titanium trisulfide (TiS3) (P2_1/m), point defect Sc_Ti, substituted fraction x = 1/8 / HSE06+D3(BJ) / calculated largest eigenvalue gap in the neighborhood of the Fermi level: 1.068 eV / calculated ε(lowest unoccupied) − ε(highest occupied): 0.000 eV [observed: undoped TiS3 (P21/m): band gap 1.3 eV]
ZrInSeS (R3m) / OFR2 / density of states within about 0.2 eV of the Fermi energy: 0.497 states/eV per atom / average electron speed at the Fermi level: 4.405 10⁵ m/s
Hg4Mg8Te7SSe4 (P3m1) / AM05 (remark: doubtful: it includes the strain energy of another functional's geometry) / ΔH_mix relative to HgMg2S2Se (P3m1) and HgMg2Te2Se (P3m1): 1.209 meV/atom
Cs3FeBr5 (I4/mcm) / B1WC (remark: doubtful) / calculated largest eigenvalue gap in the neighborhood of the Fermi level: 2.655 eV
Rh3Pd intermetallic (P4/mmm), (110) slab, t_film = 7.6 Å / hybrid DFT (HSE06) / calculated E_gap: 0.0 eV
Ti2PdSiGe (Pmc21) / PET-OMAD-S (machine-learned potential) / transverse acoustic velocity vT in polycrystalline form: 3.454 km s⁻¹ / Debye temperature ΘD from the average sound velocity: 464.2 K
Hf3Zr3NiBi2 (P31m), neutral Hf vacancy, 27-atom cell, from the pure elements / optB88-vdW (remark: doubtful: it includes the strain energy of another functional's geometry) / defect formation energy: 2.5 eV
ZrMn2P2 (I4/mmm), (100) surface, 7.6 Å film / MACE-MPA-0 (machine-learned potential) / surface energy γ: 1.8 J/m2
Ti2AgAl3 intermetallic (Amm2), point defect v_Ag×, relative to the pure elements, supercell of 36 atoms / PET-OMat-S (machine-learned potential) / defect formation energy: 1.6 eV
BaCaZn intermetallic (C2/m), (010) slab, t_film = 8.9 Å / r²SCAN+SOC / workfunction: 2.5 eV
yttrium zirconium nitride (YZrN2) (P4/mmm), point defect In_Y, substituted fraction x = 1/8 / DFT-PBEsol / density of states within about 0.4 eV of the Fermi energy: 0.222 states/eV per atom
barium silver germanide (Ba4AgGe) (C2/c), (001) slab, t_film = 12.3 Å / MGGAC / density of states within about 0.2 eV of the Fermi energy: 0.919 states/eV per atom
thorium nitride iodide (ThNI) (P4/nmm), freestanding sheet, 3-layer / TASK / IP: 6.2 eV
YPd2Ga intermetallic (Pnma), (100) slab, t_film = 3.6 Å / DFT (r2SCAN) / surface energy γ: 1.4 J/m2
cadmium tin telluride (CdSn4Te5) (I4), (110) slab, t_film = 20.9 Å / hybrid DFT (HSE06) / IP: 4.5 eV
rhombohedral BFO (R3c), point defect Cr_Bi, substituted fraction x = 1/8 / optB88-vdW / calculated largest eigenvalue gap in the neighborhood of the Fermi level: 0.790 eV / calculated ε(lowest unoccupied) − ε(highest occupied): 0.790 eV